Compound  System  Functional  Remark  Result
Si(111)(2×2) + 11.7 Br/nm², adsorbed on the bare adatom–rest-atom surface  reaction 1/2 Br2(g) → Br(surface), surface area of 1.53 nm² per cell  rev-vdW-DF2//r2SCAN+rVV10  r2SCAN+rVV10 missed its lab check on metals; a rebuilt layer, which a real surface needn't reach; this coverage is unstable against its neighbours, or a lower structure was missed  mean ΔE_rxn from zero up to this coverage -1.64 eV; mean energy of reaction for raising the coverage from 10.4 per nm² to this value 0.18 eV
Ge(111), with one H on each top Ge atom, after adsorbing 1.6 HF per nm²  reaction HF(g) → HF(surface, split or whole), 1.25 nm² cell  RPBE//r2SCAN+rVV10  r2SCAN+rVV10 missed its lab check on metals; a rebuilt layer, which a real surface needn't reach  mean ΔE_rxn from zero up to this coverage 0.12 eV; mean energy of reaction for raising the coverage from 0.8 per nm² to this value -0.21 eV
Nb(110) + 6.5 O/nm² (adsorbed on the bare surface)  reaction 1/2 O2(g) → O(surface), surface area of 0.92 nm² per cell  rev-vdW-DF2//r2SCAN+rVV10  r2SCAN+rVV10 missed its lab check  mean ΔE_rxn from zero up to this coverage -4.92 eV; mean energy of reaction for raising the coverage from 4.3 per nm² to this value -4.82 eV
Br-covered InP(110) at a coverage of 1.4 Br atoms/nm², starting from the clean surface  reaction Br(g) → Br(surface), surface area of 1.47 nm² per cell  r2SCAN+rVV10  this method missed its lab check on metals  mean ΔE_rxn from zero up to this coverage -2.64 eV
initially bare 4H-SiC(11-20), after adsorbing 1.9 F per nm²  reaction F(g) → F(surface), 1.07 nm² cell  RPBE//r2SCAN+rVV10  r2SCAN+rVV10 missed its lab check on metals  mean ΔE_rxn from zero up to this coverage -5.11 eV
rearranged OH-terminated amorphous Al2O3 after adsorption of 1.8 HCl/nm²  reaction HCl(g) → HCl(surface, split or whole), surface area of 1.11 nm² per cell  rev-vdW-DF2//r2SCAN+rVV10  not checked against measurements; a rebuilt layer, which a real surface needn't reach; one patch of a glass that a learned potential made  mean energy of reaction for raising the coverage from 0.9 per nm² to this value -0.87 eV